Simulation summary

compound & case & functional & remark & d_min(Zr-Ru) at the Zr solute [Å] & d_min(Zr-Mo) at the Zr solute [Å] & Q_Bader(Zr solute) [e] & atomic volume of the Zr solute (Voronoi) [Å^3] \\
\hline
Zr at the coincidence interface of Mo(110) with Ru(0001) & most stable site, one solute atom per 1.05 nm², matched at 15:16 surface cells, rotated by 24.7°, Ru strained by 3% and 0.9% & DFT (r2SCAN) & an idealized interface, with no sites tried inside the Ru & 2.62 & 2.79 & 1.35 & 16.8 \\